At the hybrid DFT (HSE06) level, a Nb-for-Ga substitution in hexagonal gallium nitride (N↑ − N↓ equivalent to 0 μB at q = +2 and 1 μB at q = +1) shows a (+/2+) CTL above the VBM of 2.36 eV and a (+/2+) CTL below the CBM of 0.85 eV.
At the hybrid DFT (HSE06) level, the complex formed by a F-for-O substitution and interstitial H in alpha-alumina in R3̄c (lowest formation energy configuration for each q) (remark: not checked against measurements) shows a (2-/0) CTL above the VBM of 7.75 eV, a rate of change with pressure of ET − EV for the (0/-2) level of 29 meV/GPa and a pressure coefficient of the (0/-2) transition level relative to the conduction band, as depth below the CBM of 22 meV/GPa.
According to DD-r2SCAN, the complex formed by a Ga-for-Si substitution and a vacant Si site in zinc-blende Si₀.₅Ge₀.₅ (alloy with ordered site occupancy, spin-only moment 1 μ_B at charge state -2, 0 μ_B at charge state -3) (remark: the same atoms are lower as another defect; the pair isn't bound at some charges) has a (3-/2-) CTL above the VBM of 1.04 eV and a (3-/2-) CTL below the CBM of 0.06 eV.
At the r2SCAN+rVV10 + SOC level, vanadium on W's site in free-standing monolayer WSe2 (2H) under 4% biaxial tension (remark: such values missed their lab check) shows a (-/0) CTL above the VBM of 0.46 eV, a (-/0) CTL below the CBM of 0.50 eV and an ε(0/-1) − E_vac of -4.80 eV.
According to DD-PBE0 on r2SCAN geometries, an extra In atom in amorphous silicon oxycarbide with 9% C and no H (mean over cells' lowest sites) (remark: not checked against measurements; the glass is a bond-switching model; a charge between them is left out, as it didn't stay on the guest) has a (+/3+) CTL above the VBM of 1.35 eV.
According to DD-RSH-CAM, interstitial Cl in alpha-tellurium dioxide in P4₁2₁2 (remark: a lower state may be missing; the host's gap may be too wide; this method missed its lab check) has a (-/+) CTL above the VBM of 1.71 eV and a (-/+) CTL below the CBM of 3.22 eV.
According to hybrid DFT (HSE06), substrate-free 1L 2H-WTe₂ with one H adatom (remark: the same atoms are lower as another defect; such values missed their lab check) has a (0/+) CTL above the VBM of 0.95 eV, a (0/+) CTL below the CBM of 0.58 eV, an ε(+1/0) − E_vac of -4.05 eV, a (-/0) CTL above the VBM of 1.28 eV, a (-/0) CTL below the CBM of 0.25 eV and an ε(0/-1) − E_vac of -3.72 eV.
At the r2SCAN+rVV10 with HSE06 band edges level, interstitial Zn in As2Se3 in C2/m (remark: a lower state may be missing; this method missed its lab check) shows a (0/2+) CTL above the VBM of 0.43 eV and a (0/2+) CTL below the CBM of 0.64 eV.
At the hybrid DFT (HSE06) level, Mn on Hf's site in free-standing monolayer 1T-HfSe2 (remark: such values missed their lab check) shows a (-/0) CTL above the VBM of 0.43 eV, a (-/0) CTL below the CBM of 0.93 eV, an ε(0/-1) − E_vac of -5.70 eV, a (2-/-) CTL above the VBM of 0.99 eV, a (2-/-) CTL below the CBM of 0.37 eV and an ε(-1/-2) − E_vac of -5.15 eV.
At the G₀W₀@r2SCAN + r2SCAN relaxation energies level, a W-for-La substitution in hexagonal lanthanum oxide in P3̄m1 (remark: spin-orbit coupling matters here, and is left out; less sure for a partly filled d or f shell; r2SCAN misplaces the host's 4f levels; a charge may not be stable; the host's gap may be too narrow; not converged with the cell's size; not checked against measurements) shows a (3-/2-) CTL above the VBM of 4.67 eV.
At the DFT (r2SCAN) level, the complex formed by a B-for-Si substitution and interstitial H in β-silicon nitride in P6₃/m (net spin moment: 1 μB for charge -1, 0 μB for charge -2, metastable defect configuration for charge -2) (remark: one charge is never the lowest (negative U); it has rearranged away from the named sites; the pair isn't bound at some charges; this method missed its lab check) shows a (2-/-) CTL above the VBM of 2.66 eV and a (2-/-) CTL below the CBM of 2.33 eV.
According to G₀W₀@r2SCAN + r2SCAN+rVV10 relaxation energies, F on S's site in 2H-MoS2 in P63/mmc (remark: a charge may not be stable; a doubtful quasiparticle; not converged with the cell's size; not checked against measurements) has a (-/0) CTL above the VBM of 1.30 eV.
At the G₀W₀@r2SCAN + r2SCAN relaxation energies level, a Pt-for-Ga substitution in rhombohedral indium gallium zinc oxide in R3m (remark: spin-orbit coupling matters here, and is left out; less sure for a partly filled d or f shell; the host's gap may be too narrow; not converged with the cell's size; not checked against measurements) shows a (-/0) CTL above the VBM of 2.36 eV.
According to hybrid DFT (HSE06), the complex formed by a vacant Ca site and a vacant F site in cubic calcium fluoride in Fm3̄m (lowest formation energy configuration for each q) (remark: not checked against measurements) has a (-/0) CTL above the VBM of 1.45 eV, a rate of change with pressure of ET − EV for the (0/-1) level of 29 meV/GPa and a pressure coefficient of the (0/-1) transition level relative to the conduction band, as depth below the CBM of 47 meV/GPa.
At the hybrid DFT (HSE06) level, a Ga-for-Nb substitution in B-niobium pentoxide (remark: a charge may not be stable; the host's gap is unsure) shows a (-/0) CTL above the VBM of 1.12 eV, a (-/0) CTL below the CBM of 3.05 eV, a (2-/-) CTL above the VBM of 1.32 eV and a (2-/-) CTL below the CBM of 2.85 eV.
At the DD-RSH-CAM level, a Zn-for-Sn substitution in cassiterite (tin dioxide) (remark: the host's gap may be too wide) shows a (0/2+) CTL above the VBM of 1.79 eV, a (0/2+) CTL below the CBM of 2.35 eV, a (-/0) CTL above the VBM of 2.04 eV, a (-/0) CTL below the CBM of 2.10 eV, a (2-/-) CTL above the VBM of 2.61 eV and a (2-/-) CTL below the CBM of 1.54 eV.